Simulation summary

Cu3AsS4 (space group I-42m), In substituting for Cu (site 1 of 2), 1 in 12 / DFT-PBEsol / electronic density of states near the Fermi level (within about 0.4 eV): 0.324 states/eV per atom
La2Lu2Te2SeS (space group P2/m, No. 10) / DFT-PBEsol / electronic density of states near the Fermi level (within about 0.4 eV): 0.464 states/eV per atom / isotropic shear modulus μ (Hill approximation): 30.74 GPa / E_Hill: 80.86 GPa / maximum zone-centre phonon frequency ω_max of the modelled cell: 319.7 1/cm / mixing enthalpy with respect to P2/m La4Te2SeS and P2/m Lu4Te2SeS: 67.59 meV/atom / VRH Poisson's ratio: 0.315
YGa5Al (space group P4/mmm, No. 123), neutral gallium on the yttrium site, 28 atoms per supercell / MS-PBEl / electronic density of states near the Fermi level (within about 0.4 eV): 0.383 states/eV per atom
ScTaAu8 (space group P4/m, No. 83) / DFT-r2SCAN / electronic density of states near the Fermi level (within about 0.4 eV): 0.349 states/eV per atom / isotropic shear modulus μ (Hill approximation): 42.98 GPa / E_Hill: 118.4 GPa / mixing enthalpy with respect to I4/m TaAu4 and I4/m ScAu4: -24.99 meV/atom / VRH Poisson's ratio: 0.378 / polycrystalline P-wave velocity: 3.574 km s⁻¹
Cu9Sn2Sb (space group C2/m, No. 12), substitutional zinc on the copper site (site 1 of 4), 1 out of 36 / DFT-HSE06 / electronic density of states near the Fermi level (within about 0.4 eV): 0.206 states/eV per atom
Al8Si (space group I4/mmm, No. 139), substitutional cadmium on the aluminum site (next to 10 Al and 2 Si), 1 out of 64 / DFT-HSE06 / electronic density of states near the Fermi level (within about 0.4 eV): 0.362 states/eV per atom
Zr3FeSi3 (space group C2/m, No. 12), substitutional gallium on the silicon site (next to 3 Fe), 1 out of 18 / DFT-HSE06 / electronic density of states near the Fermi level (within about 0.4 eV): 0.319 states/eV per atom
Mo2PtC (space group P-3m1) / r2SCAN+SOC / electronic density of states near the Fermi level (within about 0.4 eV): 0.670 states/eV per atom
ScZr2Au6 (space group C2/m, No. 12), neutral scandium on the zirconium site, 27 atoms per supercell / DFT-HSE06 / electronic density of states near the Fermi level (within about 0.4 eV): 0.319 states/eV per atom
A15 trimolybdenum silicide (space group Pm-3n, No. 223), substitutional hafnium on the molybdenum site, 4.17% Hf-doped / DFT-PBEsol / electronic density of states near the Fermi level (within about 0.4 eV): 0.472 states/eV per atom
Ti3Sn (space group Pm-3m, No. 221) / SOGGA11 / electronic density of states near the Fermi level (within about 0.4 eV): 1.497 states/eV per atom
Ir (iridium) (space group C2/m, No. 12), neutral nitrogen in an interstitial position, 27 atoms per supercell / DFT-r2SCAN / electronic density of states near the Fermi level (within about 0.4 eV): 0.959 states/eV per atom
CrTe3Se8 (space group P-3m1, No. 164) / r2SCAN+rVV10 / electronic density of states near the Fermi level (within about 0.4 eV): 0.361 states/eV per atom / spin polarization P close to the Fermi level: 42.19 % / maximum local spin moment: 2.926 Bohr magnetons
HfNb2P (space group Cmcm), Mo substituting for Hf, 1 in 6 / AM05 / electronic density of states near the Fermi level (within about 0.4 eV): 0.515 states/eV per atom
Ti3CuZn2 (space group P4/mmm, No. 123), neutral hydrogen in an interstitial position, 24 atoms per supercell / DFT (LDA) / electronic density of states near the Fermi level (within about 0.4 eV): 1.075 states/eV per atom
LaIn2Sn (space group P4/mmm, No. 123) / v2-sregTM / electronic density of states near the Fermi level (within about 0.4 eV): 0.509 states/eV per atom